First-principles data

formula; functional; result
P63/mmc Ti2AlC(0001) on R-3c AlF3(0001); r2SCAN+rVV10; "minimum distance across the interface d_min 2.11 Å; interfacial dipole shift -1.34 eV"
film of hexagonal RhTe(10-10) on hexagonal Al5C3N(0001); r2SCAN+rVV10; "minimum distance across the interface d_min 2.91 Å; interfacial dipole shift 0.598 eV"
film of hexagonal Ru(0001) on rhombohedral RbHoS2(0001); r2SCAN+rVV10; "minimum distance across the interface d_min 3.40 Å; interfacial dipole shift 3.34 eV"
film of tetragonal YB4(100) on orthorhombic Pb3O4(110); r2SCAN+rVV10; "minimum distance across the interface d_min 2.15 Å; interfacial dipole shift -0.0150 eV"
P63/mmc La(0001) on F-43m BP(111)B; r2SCAN+rVV10; "minimum distance across the interface d_min 2.98 Å; interfacial dipole shift -1.58 eV"
I4/m Nb5Te4(100) on R-3m MgB9N(10-11); r2SCAN+rVV10; "minimum distance across the interface d_min 2.27 Å; interfacial dipole shift -0.426 eV"
P63/mmc C(0001) on Pnma BaCO3(100); r2SCAN+rVV10; "minimum distance across the interface d_min 2.92 Å; interfacial dipole shift -0.432 eV"
film of hexagonal NbN(10-10) on TaN(10-10) (P-6m2); r2SCAN+rVV10; minimum distance across the interface d_min 2.22 Å